First-principles data

r²SCAN+rVV10 gives one CO2 molecule in amorphous SiO2 of low density (at one cell's lowest site, centred 3 Å from the nearest atom of the undisturbed glass, closest contact C to O 3.01 Å, at rest) (remark: the glass is a bond-switching model) a sum of the net Bader charges of the molecule's atoms of -0.01 e, a length of the molecule's longest bond of 1.168 Å, a largest single-atom displacement of the glass network of 0.05 Å and an E_strain (glass) of 0.01 eV.

r²SCAN+rVV10 predicts that one H2 molecule in a-SiCN:H (21 at.% H, Si₄₆N₃₂C₂₆H₂₈) (static, min.-energy site, 1 cell, d(center–nearest atom) = 2.34 Å in pristine glass, min. contact d(H···H) = 2.17 Å) (remark: the glass is a bond-switching model; for the intact gas, which may also react with the glass) has a sum of the net Bader charges of the molecule's atoms of -0.01 e, a length of the intramolecular bond (r_intra) of 0.748 Å, a largest single-atom displacement of the glass network of 0.05 Å and an E_strain (glass) of 0.00 eV.

r²SCAN+rVV10 predicts that one CH4 molecule in amorphous SiOCN network in which 11% of the atoms are hydrogen (simulation cell Si₄₀O₄₀N₁₈C₁₀H₁₄) (static, min.-energy site, 1 cell, d(center–nearest atom) = 2.94 Å in pristine glass, min. contact d(H···H) = 2.45 Å) (remark: the glass is a bond-switching model) has a sum of the net Bader charges of the molecule's atoms of -0.01 e, a length of the molecule's longest bond of 1.094 Å, a largest single-atom displacement of the glass network of 0.97 Å and an E_strain (glass) of -0.01 eV.

r²SCAN+rVV10 gives one H2O molecule in P-doped silica glass (PSG, atomic P/Si = 1/8, Si₃₂P₄O₇₄ supercell) (saddle point at the diffusion bottleneck in one simulation cell, ring of 7 Si + 2 P + 9 O, center 2.13 Å from the nearest unperturbed host atom, closest contact d(H–O) = 1.72 Å) (remark: the glass is a bond-switching model) a sum of the net Bader charges of the molecule's atoms of -0.01 e, a length of the molecule's longest bond of 0.982 Å, a largest single-atom displacement of the glass network of 0.91 Å and an E_strain (glass) of 0.45 eV.

r²SCAN+rVV10 predicts that one N2 molecule in CH₂-bridged OSG (SiCOH) with CH₂ at 25% of the bridging sites (modeled as Si₃₂C₁₆O₄₈H₃₂) (saddle point at one cell's bottleneck, ring of 8 Si + 2 C + 6 O, center 1.65 Å from the closest atom of the pristine glass, closest contact d(N–H) = 2.45 Å) (remark: the glass is a bond-switching model) has a sum of the net Bader charges of the molecule's atoms of -0.02 e, a length of the intramolecular bond (r_intra) of 1.112 Å, a largest single-atom displacement of the glass network of 1.33 Å and an E_strain (glass) of 0.43 eV.

r²SCAN+rVV10 gives one NH3 molecule in threefold-coordinated (sp²) amorphous BN (energetically preferred site in one glass model, centered 2.39 Å from the nearest atom of the unperturbed network, closest approach N–B at 1.55 Å, guest at rest) (remark: the glass is a bond-switching model; bonds of the glass change; for the intact gas, which may also react with the glass; counted from a lower form of the glass) a sum of the net Bader charges of the molecule's atoms of -0.04 e, a length of the molecule's longest bond of 1.092 Å, a largest single-atom displacement of the glass network of 1.95 Å and an E_strain (glass) of 0.94 eV.

r²SCAN+rVV10 gives one Cl2 molecule in organosilicate glass (SiCOH) with two methyl groups to three Si (modelled as Si27C18O45H54) (at one cell's lowest site, centred 2.29 Å from the nearest atom of the undisturbed glass, closest contact Cl to O 2.71 Å, at rest) (remark: the glass is a bond-switching model; for the intact gas, which may also react with the glass) a sum of the net Bader charges of the molecule's atoms of -0.03 e, a length of the intramolecular bond (r_intra) of 1.998 Å, a largest single-atom displacement of the glass network of 0.78 Å and an E_strain (glass) of 0.07 eV.

r²SCAN+rVV10 gives one HF molecule in borophosphosilicate glass with three B and two P to 14 Si (modelled as Si28B6P4O75) (at one cell's lowest site, centred 2.58 Å from the nearest atom of the undisturbed glass, closest contact H to O 1.56 Å, at rest) (remark: the glass is a bond-switching model; for the intact gas, which may also react with the glass) a sum of the net Bader charges of the molecule's atoms of -0.06 e, a length of the intramolecular bond (r_intra) of 0.973 Å, a largest single-atom displacement of the glass network of 0.14 Å and an E_strain (glass) of 0.07 eV.

r²SCAN+rVV10 gives one NH3 molecule in amorphous SiBCN network in which 8% of the atoms are hydrogen (simulation cell Si₂₈B₂₄N₅₄C₈H₁₀) (at one cell's bottleneck, in a ring of 6 Si, 3 B, 2 C and 7 N atoms, centred 1.44 Å from the nearest atom of the undisturbed glass, closest contact N to H 1.99 Å, at the transition state) (remark: the glass is a bond-switching model; for the intact gas, which may also react with the glass) a sum of the net Bader charges of the molecule's atoms of 0.01 e, a length of the molecule's longest bond of 1.023 Å, a largest single-atom displacement of the glass network of 0.75 Å and an E_strain (glass) of 0.53 eV.

r²SCAN+rVV10 predicts that one CH4 molecule in a-Si:H with 10 at.% H (H₁₂Si₁₀₈ model) (energetically preferred site in one glass model, centered 2.86 Å from the nearest atom of the unperturbed network, closest approach H–Si at 2.41 Å, guest at rest) (remark: a learned potential made the glass) has a sum of the net Bader charges of the molecule's atoms of -0.09 e, a length of the molecule's longest bond of 1.090 Å, a largest single-atom displacement of the glass network of 0.16 Å and an E_strain (glass) of 0.15 eV.

r²SCAN+rVV10 gives one N2 molecule in fluorosilicate glass (SiOF) with 7% F (modelled as Si36F8O68) (at one cell's bottleneck, in a ring of 7 Si and 7 O atoms, centred 2.2 Å from the nearest atom of the undisturbed glass, closest contact N to O 2.55 Å, at the transition state) (remark: the glass is a bond-switching model) a sum of the net Bader charges of the molecule's atoms of -0.04 e, a length of the intramolecular bond (r_intra) of 1.113 Å, a largest single-atom displacement of the glass network of 0.52 Å and an E_strain (glass) of 0.27 eV.

r²SCAN+rVV10 predicts that one HF molecule in amorphous organosilicate dielectric (SiCOH) containing one -CH3 group per silicon atom (simulated as Si₂₂C₂₂O₃₃H₆₆) (at the transition state in the bottleneck of one simulation cell, centered 1.2 Å from the nearest atom of the unperturbed glass, shortest contact H···O 1.58 Å) (remark: the glass is a bond-switching model; one of the path's saddles is unconfirmed, so the barrier may be too low; a lower path may be missing) has a sum of the net Bader charges of the molecule's atoms of -0.06 e, a length of the intramolecular bond (r_intra) of 0.962 Å, a largest single-atom displacement of the glass network of 1.16 Å and an E_strain (glass) of 0.30 eV.

r²SCAN+rVV10 gives one H2O molecule in a-C:H network whose H atomic fraction is 36% (represented by C₉₆H₅₄) (at one cell's bottleneck, in a ring of 24 C atoms, centred 1.65 Å from the nearest atom of the undisturbed glass, closest contact H to C 1.77 Å, at the transition state) (remark: the glass is a bond-switching model; for the intact gas, which may also react with the glass) a sum of the net Bader charges of the molecule's atoms of -0.08 e, a length of the molecule's longest bond of 0.970 Å, a largest single-atom displacement of the glass network of 0.54 Å and an E_strain (glass) of 0.41 eV.

r²SCAN+rVV10 gives one HF molecule in amorphous Si4O5N2 (at one cell's bottleneck, in a ring of 8 Si, 1 N and 7 O atoms, centred 2.34 Å from the nearest atom of the undisturbed glass, closest contact H to O 1.80 Å, at the transition state) (remark: a learned potential made the glass; for the intact gas, which may also react with the glass; one of the path's saddles is unconfirmed, so the barrier may be too low; the top is approximate, as no saddle converged) a sum of the net Bader charges of the molecule's atoms of -0.02 e, a length of the intramolecular bond (r_intra) of 0.945 Å, a largest single-atom displacement of the glass network of 0.20 Å and an E_strain (glass) of 0.11 eV.

r²SCAN+rVV10 gives one NH3 molecule in OH-containing amorphous SiO₂ (OH/Si molar ratio 1/6, cell composition Si₃₆O₇₅H₆) (energetically preferred site in one glass model, centered 2.26 Å from the nearest atom of the unperturbed network, closest approach N–H at 1.55 Å, guest at rest) (remark: the glass is a bond-switching model) a sum of the net Bader charges of the molecule's atoms of 0.10 e, a length of the molecule's longest bond of 1.022 Å, a largest single-atom displacement of the glass network of 1.08 Å and an E_strain (glass) of 0.25 eV.

r²SCAN+rVV10 gives one H2O molecule in HfAl₂O₅ (amorphous) (energetically preferred site in one glass model, centered 2.27 Å from the nearest atom of the unperturbed network, closest approach H–O at 1.44 Å, guest at rest) (remark: a learned potential made the glass; for the intact gas, which may also react with the glass) a sum of the net Bader charges of the molecule's atoms of -0.11 e, a length of the molecule's longest bond of 1.026 Å, a largest single-atom displacement of the glass network of 0.26 Å and an E_strain (glass) of 1.13 eV.